DFT results

Compound  Space group  Method  Least direct HSE06 gap's slope with the logarithm of the volume [eV]
CsSiI3  R3m  HSE06 under pressure (with r²SCAN+rVV10's cells and pressures)  5.40